compound & space group & case & functional & remark & surface energy [J/m^2] \\
\hline
Tb3Ni4P4 (001) surface & Immm, no. 71 & spin polarisation off & r²SCAN & - & 1.48 \\
Zr3Ru3SiP2 (21-31) surface & P-62m, no. 189 & - & r²SCAN & - & 2.13 \\
Th3Pd2Ge4 (40-1) surface & C2/m, no. 12 & - & r²SCAN & - & 1.20 \\
BaLa2O4 (10-1) surface & P21/m, no. 11 & - & r²SCAN & - & 0.44 \\
SmMoN3 & R3c & (11-26) surface & r²SCAN & may be polar & 1.51 \\
ZnGaAl2SiN5 (100) surface & P21, no. 4 & - & r²SCAN & - & 2.09 \\
Er4Mg3Si2 (20-3) surface & P2/m, no. 10 & - & r²SCAN & - & 1.09 \\
Al3SbP2 & P-421m & (001) surface & r²SCAN+rVV10 & - & 0.98 \\
rhombohedral perovskite LaCuO3 (12-32) surface & - & - & r²SCAN & - & 1.39 \\
VCoB3 & Cmcm & (131) surface, no spin & r²SCAN & - & 2.46 \\
MgZnSe2 (100) surface & P-4m2, no. 115 & - & r²SCAN & - & 0.47 \\
TcHg7GeAs6P6 (10-14) surface & R3, no. 146 & - & r²SCAN+rVV10 & perhaps lowered by a distortion & 0.32 \\
LaNi2Rh3 (10-11) surface & P6/mmm, no. 191 & spin polarisation off & r²SCAN & - & 2.04 \\
La4Sc4PS10Cl (-121) surface & P1, no. 1 & - & r²SCAN & - & 0.73 \\
AgBi5Nb4O18 (211) surface & Pmc21, no. 26 & - & r²SCAN & - & 0.97 \\
La4LuON4 & C2/m & (101) surface & r²SCAN+rVV10 & - & 1.02 \\
Au2AlO2 (01-12) surface & R-3m, no. 166 & - & r²SCAN & - & 1.05 \\
TlIn18Sb5S36 (101) surface & Pm, no. 6 & - & r²SCAN & - & 0.18 \\
Sc5AsSe4 (010) surface & Immm, no. 71 & - & r²SCAN & - & 0.54 \\
Mg3Zn8InTe12 (010) surface & P1, no. 1 & - & r²SCAN & - & 0.35 \\
chalcopyrite BeSiSb2 & I-42d & (112) surface & r²SCAN+rVV10 & may be polar & 1.01 \\
Ca5LuGe3 (051) surface & Imm2, no. 44 & - & PBEsol & - & 0.69 \\
antiperovskite La3InO (111) surface & - & - & r²SCAN+rVV10 & - & 1.18 \\
FeSi-type RuSi (201) surface & P213, no. 198 & - & r²SCAN & - & 2.45 \\
LiInSe2 & Pna21 & (010) surface & r²SCAN+rVV10 & - & 0.52 \\
Sr3P2O (0001) surface & R-3c, no. 167 & - & r²SCAN & - & 0.75 \\
YZr3N4 (10-10) surface & P63mc, no. 186 & - & r²SCAN & - & 1.75 \\
Hg5In2S8 (001) surface & I-4m2, no. 119 & - & r²SCAN+rVV10 & may be polar & 1.11 \\
LiCa7Mg16F48 (010) surface & P2, no. 3 & - & r²SCAN & perhaps lowered by a distortion & 0.66 \\
Ca2BiNbO6 (01-15) surface & R3, no. 146 & - & r²SCAN & - & 0.89 \\
NaCa4GaAs2Te3 (001) surface & P21/c, no. 14 & - & r²SCAN+rVV10 & - & 0.46 \\
LuHfN2 (10-14) surface & R-3m, no. 166 & - & r²SCAN & - & 1.53 \\